According to r2SCAN meta-GGA, ordered Ga0.2Al0.8 in P-3m1 has a bulk modulus of 86 GPa.